Ag3Cu7 (#166), Mn substitutional on Cu (Mn_Cu) (site 1 of 4), x_Mn = 4.76% | BEEF-vdW | electronic density of states near the Fermi level (within about 0.4 eV) 0.311 states/eV per atom | spin polarisation in the vicinity of the Fermi level -6.92 % | net spin magnetization integrated over the cell 3.964 μB | maximum local spin moment 3.719 μB
ordered ScNbFeSi1.5Ge0.5 (#8) | DFT (PBEsol) | electronic density of states near the Fermi level (within about 0.4 eV) 0.763 states/eV per atom | alloy formation enthalpy from the C2/m parent compounds ScNbFeSi2 and ScNbFeGe2 30.38 meV/atom
Y3Sn4 (#63) | DFT (r2SCAN) | electronic density of states near the Fermi level (within about 0.4 eV) 0.359 states/eV per atom
MnFe3Ni8 (#22), Mo substitutional on Fe (Mo_Fe) (next to 12 Ni), 1 of 9 replaced | DFT (r2SCAN) | electronic density of states near the Fermi level (within about 0.4 eV) 0.704 states/eV per atom | spin polarisation in the vicinity of the Fermi level -49.77 % | net spin magnetization integrated over the cell 49.86 μB | maximum local spin moment 3.605 μB
La2Pt3AgSi4 (P-4m2), neutral Si vacancy (site 2 of 3), 40-atom cell | DFT (r2SCAN) | electronic density of states near the Fermi level (within about 0.4 eV) 0.448 states/eV per atom
BaRhCu2 (#160), Sr substitutional on Ba (Sr_Ba), 1 of 8 replaced | vdW-DF-cx | electronic density of states near the Fermi level (within about 0.4 eV) 0.569 states/eV per atom
FeCo5B2 (#4) | DFT (PBEsol) | electronic density of states near the Fermi level (within about 0.4 eV) 1.005 states/eV per atom | spin polarisation in the vicinity of the Fermi level -45.21 % | maximum local spin moment 2.058 μB | alloy formation enthalpy from the Pnma parent compounds Fe3B and Co3B -5.153 meV/atom
Mg4LaGa3 (P4/mmm), neutral Ga-on-Mg antisite, 32-atom cell | vdW-DF-C09 | electronic density of states near the Fermi level (within about 0.4 eV) 0.334 states/eV per atom